Computed values

* (010) monoclinic SrCa6Ag2 surface (C2/m), outermost layer SrCa6Ag2, subsurface SrCa6Ag2: DFT-r2SCAN work function 2.80 eV
* (100) cubic CuZnCr4Se8 surface (F-43m), outermost layer Cu, subsurface 2 Se: DFT-r2SCAN work function 5.52 eV
* (10-14) rhombohedral Cu4Ti7S16 surface (R3m), outermost layer Cu, subsurface Ti4S8: DFT-r2SCAN work function 5.25 eV
* (0001) hexagonal Pr5Sn3 surface (P63/mcm), outermost layer a half layer of Pr, subsurface Pr3Sn3: DFT-r2SCAN work function 2.67 eV
* (10-10) hexagonal CaAgAs surface (P-62m), outermost layer CaAgAs, subsurface Ag: DFT-r2SCAN work function 3.10 eV
* half-Heusler MgCuSb (F-43m), (100) surface, ending in half a plane of Cu over MgSb: DFT-r2SCAN work function 4.00 eV
* Ni5Al3 (Cmmm), (001) surface, ending in Ni3Al over Ni2Al2: DFT-r2SCAN work function 4.72 eV
* (01-12) trigonal Bi2Se surface (P-3m1), outermost layer Bi, subsurface Bi and Bi: r2SCAN+rVV10 work function 4.02 eV
* (102) orthorhombic Sc2NiIrAl4 surface (Amm2), outermost layer a half layer of Sc, subsurface Al: DFT-r2SCAN work function 3.98 eV
* Ti6Ga2C (Fm-3m), (100) surface, ending in Ti2Ga2 over Ti4C: DFT-r2SCAN work function 3.60 eV
* Ba3Al2Sn2 (Immm), (013) surface, ending in Ba over Al: DFT-r2SCAN work function 2.03 eV
* (11-20) hexagonal Ca3IrIn3Sn2 surface (P-62m), outermost layer a half layer of In, subsurface 2 Ca: DFT-r2SCAN work function 2.58 eV
* (111) cubic LuNi4Cd surface (F-43m), outermost layer Cd, subsurface Ni: DFT-r2SCAN work function 4.45 eV
* (001) orthorhombic Sr3Ag4Sb4 surface (Immm), outermost layer a half layer of Sr, subsurface SrSb2: r2SCAN+rVV10 work function 2.19 eV
* (101) tetragonal MgPt7Ge2 surface (I4/mmm), outermost layer Pt, subsurface Ge, Pt and Pt: DFT-r2SCAN work function 5.20 eV
* (111) Heusler MgNi2Sn surface, outermost layer a half layer of Mg, subsurface Ni: DFT-r2SCAN work function 3.47 eV